Calculated properties

Ba₂Mn₄SbP₃ in P4mm
functional: r2SCAN+rVV10
crystallographic density D_x: 5.24 g/cm³
decomposition energy ΔE_d (compound minus competing phases): 20 meV/atom
E_coh: 4.13 eV atom⁻¹

potassium zinc arsenide KZn₂As₂ in P3̄m1
functional: DFT (r2SCAN)
crystallographic density D_x: 4.53 g/cm³
decomposition energy ΔE_d (compound minus competing phases): 56 meV/atom
E_coh: 2.31 eV atom⁻¹
DOS(E_F): 0.47 per eV per atom